crystal  space group  system  method  remark  result
ScY2AlN4  P4mm  -  TPSS  doubtful: the gap is so narrow that the bands may be inverted  mean electron mass 0.20 m_e
PbSbS₂Br  No. 12  [100] axis strained uniaxially by -1%  DFT (PBEsol)  doubtful  hole mass (harmonic mean over directions) 0.658 m_e